DFT results

compound	symmetry	system	method	result
orthorhombic SrLaAgTe2Se	Cmcm, no. 63	-	r2SCAN and r2SCAN+rVV10	static dielectric constant κ 15.4
trigonal MgSnTeO6	P321, no. 150	-	r2SCAN	O c-axis RMS displacement at 298 K 0.077 Å; rms displacement of O perpendicular to c at 298 K 0.072 Å
rhombohedral ZnGeF6	R-3, no. 148	at 600 K	r2SCAN	frequency at 50% cumulative lattice thermal conductivity 63 cm-1; frequency at 90% cumulative lattice thermal conductivity 175 cm-1
KGa3	I-4m2	at 300 K	r2SCAN	cubic-to-harmonic force ratio in percent at classical thermal displacements 21; Γ_4ph as a percentage of Γ_total for heat-carrying phonons 8; 100 × κC/(κP + κC) 13